Simulation summary

Q: What does r²SCAN give for GaAl2P2As (I-4m2)?
A: The directional harmonic mean hole mass ⟨1/mh*⟩⁻¹ is 0.283 m₀.

Q: What does PET-OMat-S+D3(BJ) (machine-learned potential) give for TePBr (P3m1)?
A: The heat of formation is -0.19 eV/atom.

Q: What does HSE06 give for BaIn2Te4 (Cccm)?
A: The calculated bandgap is 1.75 eV.

Q: What does HSEsol give for BaRuAs (P4/nmm)?
A: The incompressibility is 35 GPa.

Q: What does HSE06 give for Zn2OSe (P3m1) (at 1 GPa)?
A: The lowest zone-centre optic mode frequency (negative when imaginary) is 59.25 cm⁻¹.

Q: What does r²SCAN give for MgZn2S3 (P3m1)?
A: The heat of formation is -1.19 eV/atom.

Task: estimate the WC result for MoRu2Ni (P-6m2) (at 6 GPa).
Answer: volume per atom 13.0 Å³ per atom

Q: What does vdW-DF-cx give for Si3GeC6 (Cm) (remark: doubtful: it includes the strain energy of another functional's geometry)?
A: The mixing energy relative to Si2C3 and Ge2C3 in the C2/m structure is 3.161 meV per atom.